Q: What does r²SCAN give for GdO(OH) [P2_12_12_1]?
A: The volume is 11.2 Å³ per atom.